Computed values

r2SCAN run on tetragonal TiMg (P4/nmm, #129), (101) surface plane, 13.7 Å slab finished: mean nearest-neighbor separation = 2.806 angstrom, slab thickness d between the centres of the outermost atoms = 12.43 angstrom, shortest interatomic distance = 2.656 angstrom
PBEsol run on trigonal Co₇Ge₃Si (P3m1, #156), Sb_Ge center (8-fold site), with 16.7% antimony finished: unit-cell edge length a = 3.891 angstrom, lattice parameter c = 9.874 angstrom, average distance from the impurity site to the 8 nearest atoms = 2.583 angstrom, relative variation of the volume per atom = 1.612 %
HSE12 run on CoAg (P3m1), (11-20) surface, 8.1 Å film (remark: doubtful: the cells may be in different spin or electronic states, so their differences needn't come from the stated change) finished: magnetic moment = 1.01 μ_B/atom
r2SCAN run on rhombohedral GaIn₂Sc₂N₅ (R3̄m, #166), neutral v_In center, 30-atom supercell finished: mean outward displacement of first-shell atoms from the defect site = 0.145 angstrom, largest displacement of a host atom = 0.176 angstrom